Formula & Space group & Functional & Formation energy per atom [eV/atom] \\
\hline
HfTiSe3S & Pm & HSE06 hybrid DFT & -1.44 \\